DFT results

We ran optB88-vdW on Au4SnSiBi4 (space group Pm) and found that its density of states within about 0.4 eV of the Fermi level is 0.455 states/eV per atom.
When ordered Hf₀.₇₅Zr₀.₂₅GeSb (space group #107) (under 4 GPa pressure) is calculated with DFT (LDA), the density of states within about 0.4 eV of the Fermi level is 0.317 states/eV per atom.
When AuSn2Bi (space group C2/m) is calculated with WC, the density of states within about 0.4 eV of the Fermi level is 0.514 states/eV per atom.
When ordered Hf₀.₅Zr₀.₅Ir₂Ga (space group #65) is calculated with OFR2, the density of states within about 0.4 eV of the Fermi level is 0.242 states/eV per atom and the energy of mixing from HfIr2Ga and ZrIr2Ga in the I4/mmm structure is 0.469 meV/atom.
We ran optPBE-vdW on Be₂Ru (space group #194) and found that its density of states within about 0.4 eV of the Fermi level is 0.650 states/eV per atom.
When La₃GeS₂ (space group #71) is calculated with DFT (LDA), the density of states within about 0.4 eV of the Fermi level is 0.393 states/eV per atom.
We ran DFT-PBEsol on LaErIr2Al (space group C2) and found that its density of states within about 0.4 eV of the Fermi level is 1.335 states/eV per atom, its spin polarisation near the Fermi level is -61.89 % and its largest spin moment on one atom is 2.570 μB.
When La₃SnO₂ (space group #69) is calculated with revTPSS, the density of states within about 0.4 eV of the Fermi level is 0.433 states/eV per atom.
We ran hybrid DFT (HSE06) on PtRhB₂ (space group #22) and found that its density of states within about 0.4 eV of the Fermi level is 0.328 states/eV per atom and its highest zone-centre vibration of the computed cell is 800.4 cm⁻¹.
We ran GFN1-xTB (tight binding) on Zr₃Se₂ (space group #139) (remark: doubtful: it relaxed to a cell whose proportions differ from the given one's by over 8%) and found that its density of states within about 0.4 eV of the Fermi level is 3.578 states/eV per atom.
When WZrC₂ (space group #174) is calculated with r2SCAN+SOC, the density of states within about 0.4 eV of the Fermi level is 0.491 states/eV per atom.
We ran WC on SrCdCu₄O₆ (space group #25) (+2.4% equibiaxial strain in (001)) and found that its density of states within about 0.4 eV of the Fermi level is 0.317 states/eV per atom.
We ran DFT (r2SCAN) on ordered W₀.₅Mo₀.₅Pt₂ (space group #123) and found that its density of states within about 0.4 eV of the Fermi level is 0.667 states/eV per atom.
We ran DFT (r2SCAN) on AuAg4Sb (space group P2/m) and found that its density of states within about 0.4 eV of the Fermi level is 0.269 states/eV per atom and its highest zone-centre vibration of the computed cell is 149.4 cm⁻¹.
We ran LAK on ordered Ga₁.₅Al₁.₅NSb₂ (space group #156) and found that its density of states within about 0.4 eV of the Fermi level is 0.172 states/eV per atom.
When Mo₂Ru₂CoIrSi₆ (space group #42) is calculated with optB88-vdW, the density of states within about 0.4 eV of the Fermi level is 0.448 states/eV per atom.
We ran r2SCAN+SOC on WTe₃Se₈ (space group #166) (under 4 GPa pressure) and found that its density of states within about 0.4 eV of the Fermi level is 0.362 states/eV per atom.
When Sc₃ZrCu₂ (space group #123) is calculated with hybrid DFT (HSE06), the density of states within about 0.4 eV of the Fermi level is 0.746 states/eV per atom.
When Mg3Y6Cu2Ni (space group Cmmm) is calculated with WC, the density of states within about 0.4 eV of the Fermi level is 0.862 states/eV per atom.
When Zr₃WSSe₇ (space group #6) is calculated with mTASK, the density of states within about 0.4 eV of the Fermi level is 0.232 states/eV per atom.
When SrSnP (space group #11) is calculated with BLYP (remark: doubtful), the density of states within about 0.4 eV of the Fermi level is 0.375 states/eV per atom.
When Sn₂GeSi₆C (space group #8) is calculated with DFT (r2SCAN), the density of states within about 0.4 eV of the Fermi level is 0.072 states/eV per atom, the highest zone-centre vibration of the computed cell is 571.4 cm⁻¹ and the energy of mixing from Ge3Si6C and Sn3Si6C in the Cm structure is 52.52 meV/atom.
When SrPdAuSi₂ (space group #22) is calculated with hybrid DFT (HSE06), the density of states within about 0.4 eV of the Fermi level is 0.350 states/eV per atom.
We ran SOGGA on TaPd₂ (space group #63) and found that its density of states within about 0.4 eV of the Fermi level is 0.591 states/eV per atom, its shear modulus (Hill average) is 63.89 GPa, its Young's modulus (Hill average) is 175.5 GPa, its highest zone-centre vibration of the computed cell is 219.6 cm⁻¹, its Poisson's ratio (Hill average) is 0.374 and its longitudinal speed of sound in a polycrystal is 4.723 km/s.
We ran SOGGA on ordered Ti₂CoAl₁.₅Ga₁.₅ (space group #139) and found that its density of states within about 0.4 eV of the Fermi level is 0.749 states/eV per atom and its largest spin moment on one atom is 0.000 μB.
We ran DFT (r2SCAN) on SnSb₂As (space group #25) and found that its density of states within about 0.4 eV of the Fermi level is 0.419 states/eV per atom and its highest zone-centre vibration of the computed cell is 180.2 cm⁻¹.
We ran OFR2 on MnCu (space group #123) (using the MnPd cell parameters) and found that its density of states within about 0.4 eV of the Fermi level is 0.583 states/eV per atom and its largest spin moment on one atom is 3.827 μB.
When ordered LaZn₀.₅Hg₂.₅Si (space group #38) is calculated with DFT (r2SCAN), the density of states within about 0.4 eV of the Fermi level is 0.311 states/eV per atom, the highest zone-centre vibration of the computed cell is 327.8 cm⁻¹ and the energy of mixing from LaZn3Si and LaHg3Si in the I4mm structure is -8.532 meV/atom.
We ran DFT-PBEsol on ordered Ta₀.₂Nb₀.₈ (space group #87) and found that its density of states within about 0.4 eV of the Fermi level is 1.377 states/eV per atom, its shear modulus (Hill average) is 39.09 GPa, its Young's modulus (Hill average) is 109.6 GPa, its elastic constant C11 is 249.7 GPa, its elastic constant C12 is 166.9 GPa and its elastic constant C13 is 145.3 GPa.
We ran hybrid DFT (HSE06) on ordered La₂YSn₀.₅Si₀.₅C (space group #139) and found that its density of states within about 0.4 eV of the Fermi level is 0.420 states/eV per atom, its shear modulus (Hill average) is 51.62 GPa, its Young's modulus (Hill average) is 125.4 GPa, its highest zone-centre vibration of the computed cell is 459.9 cm⁻¹, its Poisson's ratio (Hill average) is 0.215 and its longitudinal speed of sound in a polycrystal is 4.970 km/s.
We ran OFR2 on MnFePt4Ni4 (space group P2/m) (remark: not the ground state) and found that its density of states within about 0.4 eV of the Fermi level is 1.156 states/eV per atom, its spin polarisation near the Fermi level is -36.98 % and its largest spin moment on one atom is 3.490 μB.
We ran SCAN+rVV10 on Hf₂SnPtSe₈ (space group #10) (+1.2% uniaxial deformation along [100]) and found that its density of states within about 0.4 eV of the Fermi level is 0.219 states/eV per atom.